Simulation summary

* Fe3Pb (P63/mmc): GGA-PBEsol net magnetic moment 1.77 μB/atom
* Ti4MgSiC2 (P-6m2, no. 187): LDA density of states within about 0.2 eV of the Fermi level 0.562 states/eV per atom
* Ca2MnSe3 (Cmcm, no. 63), spins alternating (001) planes: GGA-PBEsol volume 24.2 Å³/atom
* Sn5Se3Te2 (R-3m, no. 166): r²SCAN density 6.177 g/cm³, mean distance to the nearest neighbour 3.052 Å, lattice constant a 4.359 Å, lattice constant c 53.21 Å, mean distance from the Sn site to its 6 nearest neighbours 3.080 Å